Computed values

AsBaCu [#194] | r²SCAN+rVV10 | lightness in the CIE L*a*b* color space: 72 | CIE a*: -1 | b* (CIELAB color): 7 | CIE 1976 a,b chroma: 7
AuCa6Ga5 [#65] | r2SCAN | lightness in the CIE L*a*b* color space: 84 | CIE a*: 1 | b* (CIELAB color): 10 | CIE 1976 a,b chroma: 10
Ag2LaZn3 [#191] | r2SCAN | lightness in the CIE L*a*b* color space: 84 | CIE a*: -5 | b* (CIELAB color): 7 | CIE 1976 a,b chroma: 8
Mg8Pd2Ru [#71] | r2SCAN | lightness in the CIE L*a*b* color space: 84 | CIE a*: -4 | b* (CIELAB color): 4 | CIE 1976 a,b chroma: 5
CuLaPtSi2 [#119] | r2SCAN | lightness in the CIE L*a*b* color space: 72 | CIE a*: -2 | b* (CIELAB color): 0.00 | CIE 1976 a,b chroma: 2
As6CaY5 [#12] | r²SCAN+rVV10 | lightness in the CIE L*a*b* color space: 62 | CIE a*: 1 | b* (CIELAB color): 3 | CIE 1976 a,b chroma: 3
Au6Ba2PdPt [#12] | r2SCAN | lightness in the CIE L*a*b* color space: 76 | CIE a*: -2 | b* (CIELAB color): -1 | CIE 1976 a,b chroma: 3
H6Ti5 [#71] | r2SCAN | lightness in the CIE L*a*b* color space: 76 | CIE a*: 1 | b* (CIELAB color): 0.00 | CIE 1976 a,b chroma: 1